DFT results

| compound | space group | functional | remark | result |
|---|---|---|---|---|
| EuIr2P2 | P3221 | r2SCAN meta-GGA | without scattering by spins | BTE-calculated LTC along the a axis at room temperature using r2SCAN 4.34 W/m·K; κph(300 K) parallel to b from the Peierls–Boltzmann equation at the r²SCAN level 4.34 W/m·K; c-axis lattice thermal conductivity at room temperature from the Boltzmann transport equation with r2SCAN 7.96 W/m·K; isotopically pure average lattice thermal conductivity at room temperature (r2SCAN, BTE) 5.59 W/m·K; lattice thermal conductivity along the most conductive direction at room temperature (BTE, r2SCAN) 7.96 W/m·K |
| HgMgO2 | No. 166 | r2SCAN meta-GGA | - | BTE-calculated LTC along the a axis at room temperature using r2SCAN 18.18 W/m·K; κph(300 K) parallel to b from the Peierls–Boltzmann equation at the r²SCAN level 18.18 W/m·K; c-axis lattice thermal conductivity at room temperature from the Boltzmann transport equation with r2SCAN 29.11 W/m·K; Λ50 at room temperature (phonon BTE, r2SCAN) 41.2 nm; isotopically pure average lattice thermal conductivity at room temperature (r2SCAN, BTE) 22.29 W/m·K; four-phonon contribution to the total scattering rate of heat-carrying phonons at room temperature (BTE, r2SCAN) 8.0 % |
| TaRhSn | F-43m | r2SCAN meta-GGA | - | BTE-calculated LTC along the a axis at room temperature using r2SCAN 19.16 W/m·K; κph(300 K) parallel to b from the Peierls–Boltzmann equation at the r²SCAN level 19.16 W/m·K; c-axis lattice thermal conductivity at room temperature from the Boltzmann transport equation with r2SCAN 19.16 W/m·K; Λ50 at room temperature (phonon BTE, r2SCAN) 59.3 nm; isotopically pure average lattice thermal conductivity at room temperature (r2SCAN, BTE) 19.52 W/m·K; four-phonon contribution to the total scattering rate of heat-carrying phonons at room temperature (BTE, r2SCAN) 3.1 % |
| HgCr2O4 | Fd-3m | r2SCAN meta-GGA | without scattering by spins | BTE-calculated LTC along the a axis at room temperature using r2SCAN 9.95 W/m·K; κph(300 K) parallel to b from the Peierls–Boltzmann equation at the r²SCAN level 9.95 W/m·K; c-axis lattice thermal conductivity at room temperature from the Boltzmann transport equation with r2SCAN 9.95 W/m·K; isotopically pure average lattice thermal conductivity at room temperature (r2SCAN, BTE) 10.14 W/m·K; lattice thermal conductivity along the most conductive direction at room temperature (BTE, r2SCAN) 9.95 W/m·K |
| Zn7MgO8 | No. 156 | r2SCAN meta-GGA | - | BTE-calculated LTC along the a axis at room temperature using r2SCAN 27.21 W/m·K; κph(300 K) parallel to b from the Peierls–Boltzmann equation at the r²SCAN level 27.21 W/m·K; c-axis lattice thermal conductivity at room temperature from the Boltzmann transport equation with r2SCAN 32.10 W/m·K; Λ50 at room temperature (phonon BTE, r2SCAN) 152.3 nm; isotopically pure average lattice thermal conductivity at room temperature (r2SCAN, BTE) 31.23 W/m·K; four-phonon contribution to the total scattering rate of heat-carrying phonons at room temperature (BTE, r2SCAN) 9.9 % |
| SrZn2BeO4 | I-42m | r2SCAN meta-GGA | - | BTE-calculated LTC along the a axis at room temperature using r2SCAN 8.30 W/m·K; κph(300 K) parallel to b from the Peierls–Boltzmann equation at the r²SCAN level 8.30 W/m·K; c-axis lattice thermal conductivity at room temperature from the Boltzmann transport equation with r2SCAN 5.21 W/m·K; Λ50 at room temperature (phonon BTE, r2SCAN) 34.0 nm; isotopically pure average lattice thermal conductivity at room temperature (r2SCAN, BTE) 7.40 W/m·K; four-phonon contribution to the total scattering rate of heat-carrying phonons at room temperature (BTE, r2SCAN) 7.1 % |
| SnPb3O8 | No. 71 | r2SCAN meta-GGA | without scattering by electrons | BTE-calculated LTC along the a axis at room temperature using r2SCAN 15.44 W/m·K; κph(300 K) parallel to b from the Peierls–Boltzmann equation at the r²SCAN level 12.81 W/m·K; c-axis lattice thermal conductivity at room temperature from the Boltzmann transport equation with r2SCAN 11.38 W/m·K; isotopically pure average lattice thermal conductivity at room temperature (r2SCAN, BTE) 13.28 W/m·K; lattice thermal conductivity along the most conductive direction at room temperature (BTE, r2SCAN) 15.44 W/m·K |
| Sn2CdBeAs4 | No. 82 | r2SCAN meta-GGA | - | BTE-calculated LTC along the a axis at room temperature using r2SCAN 13.02 W/m·K; κph(300 K) parallel to b from the Peierls–Boltzmann equation at the r²SCAN level 13.02 W/m·K; c-axis lattice thermal conductivity at room temperature from the Boltzmann transport equation with r2SCAN 11.17 W/m·K; Λ50 at room temperature (phonon BTE, r2SCAN) 187.4 nm; isotopically pure average lattice thermal conductivity at room temperature (r2SCAN, BTE) 12.90 W/m·K; four-phonon contribution to the total scattering rate of heat-carrying phonons at room temperature (BTE, r2SCAN) 12.9 % |
| Ta2S9 | No. 2 | r²SCAN+rVV10 | - | BTE-calculated LTC along the a axis at room temperature using r2SCAN 2.89 W/m·K; κph(300 K) parallel to b from the Peierls–Boltzmann equation at the r²SCAN level 2.56 W/m·K; c-axis lattice thermal conductivity at room temperature from the Boltzmann transport equation with r2SCAN 2.53 W/m·K; Λ50 at room temperature (phonon BTE, r2SCAN) 33.2 nm; isotopically pure average lattice thermal conductivity at room temperature (r2SCAN, BTE) 3.02 W/m·K; four-phonon contribution to the total scattering rate of heat-carrying phonons at room temperature (BTE, r2SCAN) 11.3 % |
| PtBaTeO6 | No. 149 | r2SCAN meta-GGA | - | BTE-calculated LTC along the a axis at room temperature using r2SCAN 10.46 W/m·K; κph(300 K) parallel to b from the Peierls–Boltzmann equation at the r²SCAN level 10.46 W/m·K; c-axis lattice thermal conductivity at room temperature from the Boltzmann transport equation with r2SCAN 4.18 W/m·K; Λ50 at room temperature (phonon BTE, r2SCAN) 28.6 nm; isotopically pure average lattice thermal conductivity at room temperature (r2SCAN, BTE) 8.46 W/m·K; four-phonon contribution to the total scattering rate of heat-carrying phonons at room temperature (BTE, r2SCAN) 5.3 % |
| CdCN2 | R-3m | r2SCAN meta-GGA | - | BTE-calculated LTC along the a axis at room temperature using r2SCAN 5.22 W/m·K; κph(300 K) parallel to b from the Peierls–Boltzmann equation at the r²SCAN level 5.22 W/m·K; c-axis lattice thermal conductivity at room temperature from the Boltzmann transport equation with r2SCAN 8.66 W/m·K; Λ50 at room temperature (phonon BTE, r2SCAN) 24.4 nm; isotopically pure average lattice thermal conductivity at room temperature (r2SCAN, BTE) 6.42 W/m·K; four-phonon contribution to the total scattering rate of heat-carrying phonons at room temperature (BTE, r2SCAN) 24.8 % |
| Cu2ZnGeSeS3 | Cm | r2SCAN meta-GGA | - | BTE-calculated LTC along the a axis at room temperature using r2SCAN 8.32 W/m·K; κph(300 K) parallel to b from the Peierls–Boltzmann equation at the r²SCAN level 6.93 W/m·K; c-axis lattice thermal conductivity at room temperature from the Boltzmann transport equation with r2SCAN 7.67 W/m·K; Λ50 at room temperature (phonon BTE, r2SCAN) 196.4 nm; isotopically pure average lattice thermal conductivity at room temperature (r2SCAN, BTE) 7.51 W/m·K; four-phonon contribution to the total scattering rate of heat-carrying phonons at room temperature (BTE, r2SCAN) 12.8 % |